formula  functional  remark  interatomic distance R(Rh-I) of the newly created bond in the first product [Å]  Mayer bond order of the first product's new rhodium–iodine bond  net atomic charge of Rh in the first product by Hirshfeld partitioning [e]
metathesis reaction RhF₆ + AlI₃ → RhF₅I + AlFI₂ in the gas phase  ωB97X-D3(BJ)  spin-contaminated; a ground state's spin is unsure  2.68  0.68  0.81